Task: estimate the r2SCAN+rVV10 result for Cr2Te2Se in R-3m.
Answer: volume 23.8 Å³/atom

Q: What does r2SCAN give for Ca4YScN4 in P3m1, trigonal?
A: The volume is 18.9 Å³/atom.

Task: estimate the r2SCAN result for ZnRh2Se4 in Fd-3m, cubic.
Answer: volume 20.4 Å³/atom

Task: estimate the r2SCAN result for Be3GePN5 in P2_1, monoclinic.
Answer: volume 8.3 Å³/atom

Task: estimate the PBEsol result for Au5Si3 in Imm2.
Answer: volume 17.2 Å³/atom

Task: estimate the r2SCAN result for LiZr3N4 in I4/mmm, tetragonal.
Answer: volume 11.5 Å³/atom

Task: estimate the r2SCAN+U result for CuMgF4 in Cmmm.
Answer: volume 11.3 Å³/atom

Task: estimate the r2SCAN result for Ba4LaO5 in I4.
Answer: volume 20.3 Å³/atom